SrGa2As2 (R-3m, #166)
functional: vdW-DF3-opt2
atomic volume: 24.6 Å3/atom

AgPd2Zn (Fm-3m, #225), initial space group: Fm-3m
functional: DFT (r2SCAN)
atomic volume: 15.1 Å3/atom